DFT results

formula & symmetry & theory & remark & energy relative to the I$\bar{4}$2m ordering [meV/atom] \\
\hline
Hg$_2$SeTe & P$\bar{4}$m2, #115 & SevenNet-l3i5+D3(BJ) (machine-learned potential) & - & 5.491 \\
AuCu$_2$GaS$_4$ & C2, #5 & HSE06 & doubtful: it includes the strain energy of another functional's geometry & -2.160 \\
AgFe$_2$GaTe$_4$ & P1, #1 & BEEF-vdW & not the ground state; doubtful: it includes the strain energy of another functional's geometry & 5.864 \\
MnFe$_3$N$_4$ & Pmm2, #25 & RPA@r2SCAN & - & 0.026 \\
HfZr$_2$Pt$_4$Bi$_4$ & Aem2, #39 & HSE06 & doubtful: it includes the strain energy of another functional's geometry & 3.148 \\
Ag3BiSe4 & Amm2 & SOGGA & doubtful: it includes the strain energy of another functional's geometry & -13.47 \\
Cu$_2$ZnSnS$_4$ & Aem2, #39 & PET-OMat-S (machine-learned potential) & - & 68.81 \\
NaHg2GaS4 & Ama2 & HSE12s & doubtful: it includes the strain energy of another functional's geometry & 42.42 \\